## V₆CSb₂Te₂ [No. 166], (101̄1) surface
DFT-PBEsol results
surface energy per unit area: 0.99 J m-2

## Mo₂ZrO₆ [No. 14]
r2SCAN+rVV10 results
ΔE_f: -2.68 eV atom⁻¹

## Fe₂Mn₂V₂GeSi₄ [No. 72]
DFT-r2SCAN results
mass density: 6.25 g/cm^3
energy relative to competing phases: 69 meV atom⁻¹
atomisation energy per atom: 4.66 eV atom⁻¹
DOS(E_F): 0.64 per eV per atom

## FeBSe₃ [No. 58]
r2SCAN+rVV10 results
ΔE_f: -0.14 eV atom⁻¹

## Sn₂Ge₂Sb₅ [No. 164]
r2SCAN+rVV10 results
net magnetization: 0.00 Bohr magnetons per atom

## MgCu₂Y₂S₅ [No. 63]
r2SCAN+rVV10 results
mass density: 4.42 g/cm^3
energy relative to competing phases: 40 meV atom⁻¹
atomisation energy per atom: 5.02 eV atom⁻¹

## YAl(BO3)2 [P63/m]
DFT-r2SCAN results
atomic volume: 9.8 Å3/atom

## Lu₂Si₂O₇ [No. 12]
DFT-r2SCAN results
ΔE_f: -3.47 eV atom⁻¹

## AlY₃N₄ [No. 63]
DFT-r2SCAN results
net magnetization: 0.00 Bohr magnetons per atom

## MgWMo2Se6 [P-1], no spin
r2SCAN+rVV10 results
mass density: 7.15 g/cm^3
atomisation energy per atom: 4.57 eV atom⁻¹
DOS(E_F): 0.107 per eV per atom

## BaCO₃ [No. 189], (213̄1) surface
DFT-r2SCAN results
remark: perhaps lowered by a distortion
surface energy per unit area: 0.03 J m-2

## Bi2HgO6 [P42/mnm]
DFT-r2SCAN results
mass density: 9.25 g/cm^3
atomisation energy per atom: 3.18 eV atom⁻¹
DOS(E_F): 0.231 per eV per atom

## ordered Rb₀.₅Li₀.₅Cl [No. 152]
DFT-r2SCAN results
atomic volume: 29.4 Å3/atom

## Ga₆Fe₆Lu [No. 71]
DFT-r2SCAN results
ΔE_f: -0.27 eV atom⁻¹

## VCrLi₂O₄ [No. 91]
r2SCAN+U results
ΔE_f: -2.44 eV atom⁻¹

## Hg₂CuPtPd₂ [No. 99], (110) surface
DFT-r2SCAN results
vacuum work function: 4.72 eV